DFT results

Pb2TiSnO6 (space group P4mm) (+1% uniaxial strain along [110]) was studied in LDA (remark: doubtful: it relaxed to a cell whose proportions differ from the given one's by over 8%), where its strain-induced change in total energy equals 0.520 meV/atom and its tension-positive uniaxial stress equals 1.481 GPa.

In2ScAlN4 (space group R3m) (+0.5% biaxial strain in the (0001) plane) was studied in PBEsol, where its strain-induced change in total energy equals 0.717 meV/atom and its mean biaxial stress (tension positive) equals 2.265 GPa.

Pb₂SnSeTe₂ (space group Imm2) (-1.6% (010) biaxial strain) was studied in PBEsol, where its strain-induced change in total energy equals 7.181 meV/atom and its mean biaxial stress (tension positive) equals -2.411 GPa.

Within EAM (force field), Ni2Cu3 (space group C2/m) (-0.75% biaxial strain in the (100) plane) is found to have a strain-induced change in total energy of 1.075 meV/atom and a mean biaxial stress (tension positive) of -2.011 GPa.

Within CHGNet 0.3.0 (machine-learned potential), RuCoCuAl3 (space group Amm2) (-2.4% uniaxial strain along [100]) is found to have a strain-induced change in total energy of 2.100 meV/atom and a tension-positive uniaxial stress of -2.179 GPa.

SiGe (space group Pmma) (-0.5% (001) biaxial strain) was studied in PET-OMat-S (machine-learned potential), where its strain-induced change in total energy equals 0.470 meV/atom and its mean biaxial stress (tension positive) equals -0.688 GPa.

Within MEAM (force field), L12 PdCu₃ (-2% (001) biaxial strain) is found to have a strain-induced change in total energy of 4.479 meV/atom and a mean biaxial stress (tension positive) of -3.116 GPa.

Within PBEsol, LaBiAl₂O₆ (space group I4̄2m) (+1.5% strain along [100], no Poisson relaxation) is found to have a strain-induced change in total energy of 2.372 meV/atom and a tension-positive uniaxial stress of 5.095 GPa.